Computed values

We ran rev-vdW-DF2 on SiH3CH3(a) → SiH2CH3(a) + H(a) on Si-terminated Mo3Si(110) predosed to a coverage of 17.7 Mo atoms/nm² (1.35 nm² cell) (remark: this method missed its lab check on clean surfaces' barriers; an adsorbed state may be short-lived; no saddle, as the path falls straight to the products; a reactant or product has no intact minimum; further bonds break past the saddle) and found that its maximum energy along the proposed path relative to the separately adsorbed products is 1.68 eV.

We ran RPBE//rev-vdW-DF2 on Si3H8(a) → SiH3SiH2(a) + SiH3(a) on Si-terminated NiSi2(111) with 5.2 adsorbed CH2CHCH2 per nm² (1.15 nm² cell) (remark: the surface itself rearranges; the layer rearranges into a higher form than its reference, and a lower one may exist; the layer has a lower arrangement that the search missed; the search may have missed a lower arrangement of the layer; no saddle, and the path may rise further) and found that its maximum energy along the proposed path relative to the separately adsorbed products is 1.67 eV.

We ran RPBE//rev-vdW-DF2 on the reaction Al(CH3)3* → Al(CH3)2* + CH3* on Al/Ir-terminated IrAl(110) precovered with 2.9 CH2CHCH2 per nm² (1.02 nm² cell) (remark: no saddle, as the path falls straight to the products) and found that its maximum energy along the proposed path relative to the separately adsorbed products is 0.81 eV and its apparent activation energy along the proposed path, relative to the reactant in the gas phase is 0.17 eV.

We ran RPBE//rev-vdW-DF2 on the reaction Si2H6* → 2 SiH3* on Si-terminated tetragonal WSi2(112) precovered with 8.0 Cl per nm² (1.24 nm² cell) (remark: the surface itself rearranges; the layer has a lower arrangement that the search missed; may include a further rebuilding of the surface; no saddle, and the path may rise further) and found that its maximum energy along the proposed path relative to the separately adsorbed products is 1.31 eV.

When Si3H8(a) → SiH3SiH2SiH2(a) + H(a) on Si-terminated NbSi2(10-12) predosed to a coverage of 5.2 I atoms/nm² (1.53 nm² cell) is calculated with r²SCAN+rVV10//rev-vdW-DF2 (remark: the same calculation in rev-vdW-DF2 missed its lab check on clean surfaces' barriers; the layer rearranges into a higher form than its reference, and a lower one may exist; the surface itself rearranges; no saddle, as the path falls straight to the products), the maximum energy along the proposed path relative to the separately adsorbed products is 0.71 eV.

When H2O2* → 2 OH* on Mo(110) with 2.3 EtCp/nm² preadsorbed (1.75 nm² cell) is calculated with r²SCAN+rVV10//rev-vdW-DF2 (remark: the same calculation in rev-vdW-DF2 missed its lab check on clean surfaces' barriers; no saddle, as the path falls straight to the products; the top lies below the separated reactants or products), the maximum energy along the proposed path relative to the separately adsorbed products is 5.68 eV.